DFT results

Within DFT-r2SCAN, D022 VAl3 (I4/mmm) (+2.25% shear strain between [100] and [001]) is found to have a near-Fermi-level density of states (DOS, window half-width ≈ 0.2 eV) of 0.214 states/eV per atom, an average electron speed at the Fermi level of 2.029 10⁵ m/s, a ΔE vs. the undeformed cell of 2.639 meV/atom and a stress in shear of 2.604 GPa.